Calculated properties

At the DFT (r2SCAN) level, LiMg3Hf4Co6 (space group Pm) shows a density of 8.728 g/cm³, a mean distance to the nearest neighbour of 2.561 Å, a lattice constant a of 7.316 Å, a lattice constant b of 4.278 Å, a lattice constant c of 7.407 Å and a β of the conventional cell of 109.6 °. At the DFT-PBEsol level, antimony oxychloride (space group #129) shows a density of 5.440 g/cm³, a mean distance to the nearest neighbour of 2.481 Å, a lattice constant a of 3.748 Å, a lattice constant c of 7.526 Å and a mean distance from the Sb site to its 4 nearest neighbours of 2.241 Å. Experiment gives SbOCl (P21/c) a density of 4.31 g/cm³ (directly measured density). At the DFT (r2SCAN) level, W3Ir (space group #223) shows a density of 19.79 g/cm³, a mean distance to the nearest neighbour of 2.573 Å, a lattice constant a of 4.998 Å and a mean distance from the W site to its 14 nearest neighbours of 2.904 Å. According to DFT (r2SCAN), Au (space group R-3m) has a density of 18.63 g/cm³, a mean distance to the nearest neighbour of 2.890 Å, a lattice constant a of 2.890 Å, a lattice constant c of 21.85 Å and a mean distance from the Au site to its 12 nearest neighbours of 2.918 Å. Experiment gives Au (fc cubic, Fm-3m) a density of 19.3 g/cm³ (293 K). According to DFT-PBEsol, LiBSe2 (space group #122) has a density of 4.181 g/cm³, a mean distance to the nearest neighbour of 2.184 Å, a lattice constant a of 5.683 Å and a lattice constant c of 8.642 Å. At the DFT (r2SCAN) level, Ag3CuAl4 (space group #47) shows a density of 6.584 g/cm³, a mean distance to the nearest neighbour of 2.745 Å, a lattice constant a of 3.884 Å, a lattice constant b of 4.003 Å, a lattice constant c of 8.032 Å and a mean distance from the Ag site to its 14 nearest neighbours of 2.971 Å. At the DFT-PBEsol level, Ca2NiI (space group P21/m) shows a density of 4.093 g/cm³, a mean distance to the nearest neighbour of 2.857 Å, a lattice constant a of 6.070 Å, a lattice constant b of 4.056 Å, a lattice constant c of 8.914 Å and a β of the conventional cell of 100.7 °. At the DFT (r2SCAN) level, Sc3RuCoAl3Ga (space group #6) (Pm order with 67% unlike pairs) shows a density of 4.930 g/cm³, a mean distance to the nearest neighbour of 2.591 Å, a lattice constant a of 7.332 Å, a lattice constant b of 6.410 Å, a lattice constant c of 7.354 Å and a β of the conventional cell of 119.7 °. At the DFT (r2SCAN) level, MgTiP2O8 (space group #12) shows a density of 3.318 g/cm³, a mean distance to the nearest neighbour of 1.593 Å, a lattice constant a of 7.861 Å, a lattice constant b of 5.226 Å, a lattice constant c of 6.389 Å and a β of the conventional cell of 91.61 °. According to DFT-PBEsol, EuSnSeTe (space group #119) has a density of 6.680 g/cm³, a mean distance to the nearest neighbour of 2.998 Å, a lattice constant a of 6.196 Å, a lattice constant c of 12.36 Å and a mean distance from the Eu site to its 6 nearest neighbours of 3.098 Å. At the DFT-PBEsol level, Cu2Au3Ge (space group Cmmm) shows a density of 14.41 g/cm³, a mean distance to the nearest neighbour of 2.662 Å, a lattice constant a of 4.267 Å, a lattice constant b of 12.97 Å, a lattice constant c of 3.292 Å and a mean distance from the Ge site to its 12 nearest neighbours of 2.840 Å. According to DFT (r2SCAN), Ge5SSe3Te (space group I4mm) has a density of 5.398 g/cm³, a mean distance to the nearest neighbour of 2.562 Å, a lattice constant a of 4.019 Å, a lattice constant c of 28.93 Å and a mean distance from the Ge site to its 6 nearest neighbours of 2.873 Å. At the DFT-PBEsol level, Ta4FeCu3 (space group #47) shows a density of 13.92 g/cm³, a mean distance to the nearest neighbour of 2.626 Å, a lattice constant a of 3.076 Å, a lattice constant b of 4.354 Å, a lattice constant c of 8.643 Å and a mean distance from the Ta site to its first shell of neighbours of 2.804 Å. At the rVV10 level, Mo2ReS4Se2 (space group P3m1) shows a density of 6.269 g/cm³, a mean distance to the nearest neighbour of 2.482 Å, a lattice constant a of 3.221 Å, a lattice constant c of 19.58 Å and a mean distance from the Mo site to its 6 nearest neighbours of 2.438 Å. According to DFT (r2SCAN), Cd3PtGa3Ge2 (space group #189) has a density of 8.576 g/cm³, a lattice constant a of 6.979 Å and a lattice constant c of 4.071 Å. At the rev-vdW-DF2 level, HfMoVTe6 (space group #156) shows a density of 7.652 g/cm³, a mean distance to the nearest neighbour of 2.777 Å, a lattice constant a of 3.725 Å, a lattice constant c of 19.70 Å and a mean distance from the Mo site to its 6 nearest neighbours of 2.767 Å. At the DFT-PBEsol level, YPtAlGe (space group #63) shows a density of 8.383 g/cm³, a mean distance to the nearest neighbour of 2.624 Å, a lattice constant a of 3.928 Å, a lattice constant b of 18.14 Å, a lattice constant c of 4.266 Å and a mean distance from the Y site to its 14 nearest neighbours of 3.218 Å. According to DFT (r2SCAN), Zr2WGe6 (space group #21) has a density of 8.736 g/cm³, a mean distance to the nearest neighbour of 2.673 Å, a lattice constant a of 5.037 Å, a lattice constant b of 8.789 Å, a lattice constant c of 6.887 Å and a mean distance from the W site to its 10 nearest neighbours of 2.821 Å. At the DFT (r2SCAN) level, Sc4AgHg2In (space group #166) shows a density of 7.798 g/cm³, a mean distance to the nearest neighbour of 2.967 Å, a lattice constant a of 4.941 Å, a lattice constant c of 24.28 Å and a mean distance from the Hg site to its 14 nearest neighbours of 3.230 Å. At the DFT (r2SCAN) level, Ta2W3Ti2 (space group #166) shows a density of 14.50 g/cm³, a mean distance to the nearest neighbour of 2.719 Å, a lattice constant a of 4.563 Å, a lattice constant c of 19.23 Å and a mean distance from the Ti site to its 8 nearest neighbours of 2.787 Å. According to DFT-PBEsol, Rh3Cu5 (space group #119) has a density of 10.58 g/cm³, a mean distance to the nearest neighbour of 2.562 Å, a lattice constant a of 3.651 Å, a lattice constant c of 14.75 Å and a mean distance from the Cu site to its 12 nearest neighbours of 2.588 Å. At the DFT (r2SCAN) level, BaTiBi2 (space group #63) shows a density of 7.376 g/cm³, a mean distance to the nearest neighbour of 2.968 Å, a lattice constant a of 4.981 Å, a lattice constant b of 19.37 Å, a lattice constant c of 5.630 Å and a mean distance from the Bi site to its first shell of neighbours of 2.806 Å. At the DFT (r2SCAN) level, HfAu8 (space group I4/mmm) shows a density of 18.09 g/cm³, a mean distance to the nearest neighbour of 2.896 Å, a lattice constant a of 8.891 Å, a lattice constant c of 4.074 Å and a mean distance from the Au site to its 12 nearest neighbours of 2.941 Å. According to DFT (r2SCAN), Co2Rh3Pt2 (space group #12) has a density of 14.24 g/cm³, a mean distance to the nearest neighbour of 2.614 Å, a lattice constant a of 8.468 Å, a lattice constant b of 3.807 Å, a lattice constant c of 5.967 Å and a β of the conventional cell of 97.93 °. At the DFT (r2SCAN) level, MgNi2TaO6 (space group #146) shows a density of 6.842 g/cm³, a mean distance to the nearest neighbour of 1.966 Å, a lattice constant a of 5.043 Å, a lattice constant c of 13.84 Å and a mean distance from the Ni site to its 6 nearest neighbours of 2.014 Å. According to r2SCAN+D3(BJ), HfW2Se8 (space group #164) has a density of 6.205 g/cm³, a mean distance to the nearest neighbour of 2.326 Å, a lattice constant a of 7.530 Å, a lattice constant c of 6.420 Å and a mean distance from the Se site to its first shell of neighbours of 2.309 Å. At the DFT-PBEsol level, Ru3Co2Si5 (space group #166) shows a density of 7.930 g/cm³, a mean distance to the nearest neighbour of 2.461 Å, a lattice constant a of 4.045 Å, a lattice constant c of 24.89 Å and a mean distance from the Si site to its first shell of neighbours of 2.570 Å. At the DFT (r2SCAN) level, Pb2Hg2ZnSe5 (space group #119) shows a density of 6.659 g/cm³, a mean distance to the nearest neighbour of 2.684 Å, a lattice constant a of 4.393 Å, a lattice constant c of 32.98 Å and a mean distance from the Pb site to its 4 nearest neighbours of 2.946 Å. According to DFT (r2SCAN), In2GaPAs2 (space group I-4m2) has a density of 5.191 g/cm³, a mean distance to the nearest neighbour of 2.520 Å, a lattice constant a of 4.159 Å, a lattice constant c of 17.76 Å and a mean distance from the As site to its 4 nearest neighbours of 2.553 Å. According to DFT (r2SCAN), CoFe3N4 (space group #25) has a density of 6.291 g/cm³ and a mean distance to the nearest neighbour of 1.812 Å. According to DFT (r2SCAN), AgCuGa2Te3Se (space group #8) has a density of 5.837 g/cm³ and a mean distance to the nearest neighbour of 2.513 Å. According to hybrid DFT (HSE06), Ca2NiPdO6 (space group R3) has a density of 4.801 g/cm³, a mean distance to the nearest neighbour of 1.960 Å, a lattice constant a of 5.225 Å, a lattice constant c of 14.98 Å and a mean distance from the Ca site to its 6 nearest neighbours of 2.346 Å.